Calculated properties

When PbNb2O6 (C2/c) is calculated with HSE06, the HSE06 lattice thermal conductivity along the most conductive direction at 300 K is 3.54 W/(m K). When bismuth titanate (I-43d) (temperature: 300) is calculated with HSE06, the HSE06 lattice thermal conductivity along the most conductive direction at 300 K is 1.56 W/(m K), the directionally averaged lattice thermal conductivity κL of the isotopically pure crystal at 300 K from the HSE06 phonon BTE is 1.57 W/(m K), the Γ_4ph/Γ_total of heat-carrying modes (300 K, BTE, HSE06) is 12.8 %, the κ-weighted median phonon MFP (HSE06, BTE, 300 K) is 19.1 nm, the phonon thermal conductivity along a at 300 K from the BTE with HSE06 force constants is 1.56 W/(m K) and the lattice contribution to the thermal conductivity along b at 300 K (Boltzmann transport, HSE06 hybrid functional) is 1.56 W/(m K). We ran HSE06 on β-magnesium molybdate (temperature: 300) and found that its HSE06 lattice thermal conductivity along the most conductive direction at 300 K is 2.13 W/(m K), its directionally averaged lattice thermal conductivity κL of the isotopically pure crystal at 300 K from the HSE06 phonon BTE is 1.85 W/(m K), its Γ_4ph/Γ_total of heat-carrying modes (300 K, BTE, HSE06) is 32.0 %, its κ-weighted median phonon MFP (HSE06, BTE, 300 K) is 10.6 nm, its phonon thermal conductivity along a at 300 K from the BTE with HSE06 force constants is 1.81 W/(m K) and its lattice contribution to the thermal conductivity along b at 300 K (Boltzmann transport, HSE06 hybrid functional) is 1.69 W/(m K). We ran HSE06 on SrCrO4 (I41/a) (temperature: 300) and found that its HSE06 lattice thermal conductivity along the most conductive direction at 300 K is 2.37 W/(m K), its directionally averaged lattice thermal conductivity κL of the isotopically pure crystal at 300 K from the HSE06 phonon BTE is 2.15 W/(m K), its Γ_4ph/Γ_total of heat-carrying modes (300 K, BTE, HSE06) is 16.4 %, its κ-weighted median phonon MFP (HSE06, BTE, 300 K) is 4.3 nm, its phonon thermal conductivity along a at 300 K from the BTE with HSE06 force constants is 2.37 W/(m K) and its lattice contribution to the thermal conductivity along b at 300 K (Boltzmann transport, HSE06 hybrid functional) is 2.37 W/(m K).